Calculated properties

r²SCAN predicts that the neutral Ta vacancy in TaAu3Se4 (space group P-43m) (32-atom host supercell) has a mean outward shift of the defect site's first shell of neighbours of 0.490 Å and a largest shift of a host atom of 0.805 Å. r²SCAN predicts that the neutral B interstitial in GaNb2N (space group P63/mmc) (32-atom host supercell) (remark: doubtful: it relaxed to a cell whose proportions differ from the given one's by over 8%) has a density of states within about 0.4 eV of the Fermi level of 0.440 states/eV per atom. vdW-DF predicts that H substituting for O (next to 2 Cu) in Ba2CuO3 (space group Immm) (1 in 15) has a density of states within about 0.4 eV of the Fermi level of 0.151 states/eV per atom. HSE predicts that a neutral O vacancy (site 1 of 5) in Cd5B3O9F (space group Cm) (36-atom cell) has a computed widest gap near the Fermi level of 2.741 eV and a computed gap between filled and empty levels of 2.741 eV. PBEsol+DMFT gives a (110)-oriented surface of Ga4Rh5Fe (space group P4/mmm) (6.3 Å thick layer) a largest lasting moment of a d shell in the paramagnet of 2.999 μB and a largest instantaneous moment of a d shell of 3.136 μB. HSE predicts that Sc-site Mg (site 2 of 2) in Pd5ZrSc4 (space group P4/mmm) (25% Mg doping) has a density of states within about 0.4 eV of the Fermi level of 0.538 states/eV per atom. r²SCAN predicts that AlCu5Co2 (space group Pmm2) has a volume of 11.7 Å³ per atom. MS2 gives a (11-20)-oriented surface of BaLiP (space group P63/mmc) (11.2 Å thick layer) an ionization potential of 3.05 eV. GGA-PBEsol gives the (100) surface of Au8Al (space group C2/m) (4.4 Å film) a surface energy of 1.22 J/m². HSE gives the neutral H interstitial in InSc3S (space group Pm-3m) (40-atom host supercell, chemical potentials taken from the elemental phases) (remark: doubtful: it includes the strain energy of another functional's geometry) a formation energy of 0.11 eV. GGA-PBEsol predicts that Zn substituting for Ga (site 1 of 3) in Sr2Au3Ga4Sb (space group C222) (1 in 12) has a substitution energy of 0.33 eV. r2SCAN+rVV10 predicts that Ga substituting for Fe in Cs4FeO3 (space group P-1) (1 in 4) (remark: doubtful: it includes the strain energy of another functional's geometry) has a substitution energy of -0.10 eV. LDA gives a (100)-oriented surface of AlCo3Si5 (space group C2/c) (11.4 Å thick layer) a density of states within about 0.2 eV of the Fermi level of 0.499 states/eV per atom. HSEsol predicts that Ir substituting for Ta in Ta2AlC MAX phase (space group P63/mmc) (1 in 16) has a density of states within about 0.4 eV of the Fermi level of 0.269 states/eV per atom. rVV10 predicts that a sheet of MoVS4 (space group Cm) (1 layer) has a cleavage energy of 0.50 J/m². TPSS predicts that the neutral Ge vacancy in CuRh2Ge (space group Fm-3m) (32-atom host supercell, chemical potentials taken from the elemental phases) (remark: doubtful: it includes the strain energy of another functional's geometry) has a formation energy of 3.92 eV.